| formula | space group | case | theory | remark | result |
|---|---|---|---|---|---|
| Sr6Au9Ag3Al11Cd | P2 | - | DFT (r2SCAN) | - | density of states within about 0.4 eV of the Fermi level 0.445 states/eV per atom |
| CuAu-type NbIr | - | W-on-Nb substitution, 4.17% W | hybrid DFT (HSE06) | - | density of states within about 0.4 eV of the Fermi level 0.430 states/eV per atom |
| Rh4SiP | R-3m | C substituting for P, 1 in 4 | DFT (r2SCAN) | - | substitution energy 4.3 eV |
| Pt1 Sc6 Te2 | P31m, no. 157 | neutral Sc self-interstitial, 27-atom cell, from the pure elements | DFT (r2SCAN) | - | formation energy 3.4 eV |
| Ru1 Si1 Ti1(100) surface | Pnma, no. 62 | 12.1 Å film | DFT (PBEsol) | - | work function 4.7 eV |
| Al1 Mo2 Ti3(101) surface | P4/mmm, no. 123 | 12.1 Å film | optB88-vdW | doubtful: it includes the strain energy of another functional's geometry | surface energy 2.5 J/m2 |
| Pt2 Rh1 Zn1 | Cmmm, no. 65 | Ni-on-Rh substitution, 1 in 8 | DFT (r2SCAN) | - | lattice constant a 5.519 Å; lattice constant b 7.525 Å; lattice constant c 2.746 Å; mean distance from the doped site to its 12 nearest neighbours 2.705 Å; change in volume per atom -0.672 % |
| Pd6Sn2Si | P-62m | (10-10) surface, 12.0 Å film | hybrid DFT (HSE06) | - | work function 4.6 eV |